DFT results

We ran RPBE on r2SCAN geometries on germanium at a substitutional site in Hf in P6₃/mmc, No. 194 (remark: not checked against measurements) and found that its Ge defect formation energy (reference: elemental bulk Ge) is -0.54 eV.
When an In atom (bonded to 5 O; 2.47 Å from the defect) at an O vacancy with two H 3.6 and 3.9 Å away (charge +2; as one H on metal and a hydroxyl; the missing O was bonded to 1 In and 3 Zn; the metals nearest to the vacant site are Zn at 1.7 Å, Zn at 2.2 Å, Zn at 2.2 Å, In at 2.5 Å and Zn at 3.0 Å) in non-crystalline In–Ga–Zn oxide with [In]:[Ga]:[Zn] = 2:1:3 is calculated with LAK on r2SCAN geometries (remark: such values missed their lab check, which had only other elements; a learned potential made the glass), the ¹¹⁵In quadrupole coupling C_Q (eQV_zz/h) is 385 MHz.
When the band of the Si-N stretch of NH2 bonded to Hf and Si (the higher in wavenumber of 2 such; one mode per cell) at the reacting site after the step N-H* + N-Hf(NH2)3* → (N)2Hf(NH2)2* + NH3 (earlier: HfCl4 binds at N-H and loses Cl as HCl, then NH3 replaces the grafted group's Cl with NH2, releasing HCl (three times)) on β-Si₃N₄(0001) surface terminated with 6.0 NH₂ and 6.0 NH per nm² (in-plane cell area of 1.5 nm²) is calculated with rev-vdW-DF2 (remark: not checked against measurements; the product may have lower forms), the surface-normal component of the infrared intensity per cell is 22 km/mol.
When a surface Zn atom (bonded to 4 O; 1.2 Å below the adsorbate-free surface's top heavy atom; one of 3 alike) beside reacted SiHCl3 (split into Cl2HSi (on O) and Cl (on Zn)) on hydroxyl-terminated wurtzite ZnO(0001) with bridging OH at a surface density of 5.6 nm⁻² (areal coverage of 0.92 per square nanometer) is calculated with r2SCAN ΔSCF on r2SCAN+rVV10 geometries (remark: its lab check passed, but had no case like this; the slab has an unscreened polarization field; other products may be lower), the final-state component of the Zn 2p3/2 CLS (referenced to the substrate line) is 0.22 eV.
When a germanium dangling bond back-bonded to three germanium atoms near the interface of GeO₂ with Ge(111) (depth in Ge = 0.8 Å, relative to interface 2) is calculated with r²SCAN (remark: one site in one model; one charge is only metastable; the same calculation in HSE06 failed its lab check on Si and SiC), the (+1/0) charge transition level above the Ge VBM is -0.39 eV and the (0/-1) charge transition level above the Ge VBM is -0.03 eV.
We ran r2SCAN+rVV10 on a C atom (in C12H31GaN3; bonded to 2 H, N and C; C-N 1.47 Å, C-C 1.52 Å; one of 4 alike) of reacted Ga(NEt2)3 (turned into C12H31GaN3 (with H from the slab, on O)) on silanol-terminated SiO₂ (α-cristobalite, (101) face) with 4.9 single ≡Si–OH sites per nm² (areal coverage of 0.61 per square nanometer) (remark: other products may be lower) and found that its shortest C-H bond distance is 1.09 Å, its maximum C–H bond length is 1.10 Å and its vertical position with respect to the top non-H surface atom prior to adsorption is 2.8 Å.
We ran HSE on a substitutional niobium impurity at the yttrium site in rhombohedral YOF (remark: less sure for a partly filled d or f shell; a charge may not be stable; the carriers may be the host's own; the host's gap may be too narrow) and found that its charge-state transition level (-2/-3) referenced to the VBM is 6.45 eV and its charge-state transition level (-2/-3) under the CBM is 0.19 eV.
When a Ga atom (bonded to 4 O; to 5 O without the defect; 3.00 Å from the defect) at interstitial H (charge -1; as H on metal; nearest metals In at 1.9 Å, In at 2.0 Å, Ga at 3.0 Å, Ga at 3.2 Å and In at 3.4 Å) in non-crystalline In–Ga–Zn oxide with [In]:[Ga]:[Zn] = 2:3:1 is calculated with LAK on r2SCAN geometries (remark: such values missed their lab check; a learned potential made the glass; the structure isn't a minimum in HSE06; usually not the lowest form at this charge), the gallium-71 quadrupolar coupling C_Q is -13.5 MHz.